DFT results

compound	space group	system	theory	work function Φ [eV]
tetragonal Ti<sub>5</sub>Sb<sub>3</sub>	I4/mcm, no. 140	(101) face, 7.2 Å film	MS-B86bl	3.81
tetragonal CaLa<sub>2</sub>Pt<sub>2</sub>	P4/mbm, no. 127	(100) face, 7.9 Å film	HISS+SOC	2.65